At the DD-RSH-CAM level, gold substituting for aluminum (Au$_{\mathrm{Al}}$) in ordered Ga$_{0.125}$Al$_{0.875}$N [Cm] (ordered compound, not a random alloy, Wyckoff site 2a, 4 × N at d$_{avg}$ = 1.90 Å) (remark: a charge may not be stable; a further charge may be stable) shows a most positive thermodynamically stable charge state of 4 e.

According to hybrid DFT (HSE06), the magnesium interstitial (Mg$_{\mathrm{i}}$) in ordered In$_{0.5}$Al$_{0.5}$P [P-4m2] (remark: a further charge may be stable; a lower state may be missing; this method missed its lab check) has a most positive thermodynamically stable charge state of 2 e.

According to hybrid DFT (HSE06), the silver interstitial (Ag$_{\mathrm{i}}$) in ZnTe [F-43m] (remark: a lower state may be missing; this method missed its lab check) has a most positive thermodynamically stable charge state of 1 e.

At the r2SCAN+rVV10 with HSE06 band edges level, the carbon interstitial (C$_{\mathrm{i}}$) in ordered AlSb$_{0.5}$As$_{0.5}$ [P-4m2] (ordered phase of the alloy) (remark: a lower state may be missing) shows a most positive thermodynamically stable charge state of 1 e and a lowest charge state that is stable of -1 e.

At the DD-RSH-CAM level, tungsten substituting for gallium (W$_{\mathrm{Ga}}$) in ordered Ga$_{0.5}$Al$_{0.5}$Sb [P-4m2] (ordered phase of the alloy) shows a most positive thermodynamically stable charge state of 1 e and a lowest charge state that is stable of -1 e.

At the r2SCAN+rVV10 with HSE06 band edges level, the carbon interstitial (C$_{\mathrm{i}}$) in ordered AlSb$_{0.75}$As$_{0.25}$ [P-43m] (ordered phase of the alloy) (remark: a lower state may be missing) shows a most positive thermodynamically stable charge state of 1 e.

At the hybrid DFT (HSE06) level, antimony substituting for selenium (Sb$_{\mathrm{Se}}$) in paraguanajuatite (Bi$_{2}$Se$_{3}$) (substitutional on Wyckoff letter c (multiplicity 6), bismuth coordination number 3, mean neighbour distance 2.85 Å) (remark: a further charge may be stable; this method missed its lab check) shows a most positive thermodynamically stable charge state of 5 e and a lowest charge state that is stable of -1 e.

At the hybrid DFT (HSE06) level, the sodium interstitial (Na$_{\mathrm{i}}$) in ordered Mg$_{0.125}$Zn$_{0.875}$Se [F-43m] (ordered phase of the alloy) (remark: a lower state may be missing; this method missed its lab check) shows a most positive thermodynamically stable charge state of 1 e and a lowest charge state that is stable of 0.00 e.

According to DD-RSH-CAM, Ca on Al's site in rhombohedral LaAlO3 [R-3c] (remark: the carriers may be the host's own; a charge may not be stable; a further charge may be stable; this method missed its lab check) has a most positive thermodynamically stable charge state of 1 e.

According to r2SCAN+rVV10 with HSE06 band edges, interstitial N in rhombohedral Bi2Te3 [R-3m] (remark: a lower state may be missing; this method missed its lab check) has a most positive thermodynamically stable charge state of 0.00 e and a lowest charge state that is stable of -1 e.

According to hybrid DFT (HSE06), the silver interstitial (Ag$_{\mathrm{i}}$) in rhombohedral Sb$_{2}$Te$_{3}$ (remark: a lower state may be missing; this method missed its lab check) has a most positive thermodynamically stable charge state of 1 e and a lowest charge state that is stable of 0.00 e.

According to r2SCAN+rVV10 with HSE06 band edges, Co on Cd's site in zinc-blende CdTe [F-43m] (remark: a charge may not be stable; this method missed its lab check) has a most positive thermodynamically stable charge state of 0.00 e and a lowest charge state that is stable of -1 e.